DFT results

At the HISS level, a sheet of Sb3AsS6 shows a calculated widest band gap in the vicinity of the Fermi level of 1.715 eV and a calculated energy gap between occupied and unoccupied states of 1.715 eV.
At the r²SCAN+rVV10 level, a neutral Ir-on-Y antisite in YIrZn4 (F-43m) (24-atom cell, from the pure elements) (remark: doubtful) shows an E_f of 3.84 eV.